interstitial O near the interface of SiO2 on Si3N4, 1.4 Å into the amorphous Si3N4 from interface 2, bonded to 2 Si at charge +2, bonded to 2 Si at charge -2; HISS (remark: one site in one model; a metastable level in HSE06; its depth differs with its charge; the same calculation in HSE06 missed its lab check); E(0/-1) − EV, with EV of amorphous Si3N4: 2.96 eV; E(-1/-2) − EV, with EV of amorphous Si3N4: 1.11 eV